First-principles data

We ran r²SCAN on Bi2KNaO6 in No. 146 and found that its computed energy gap is 0.40 eV.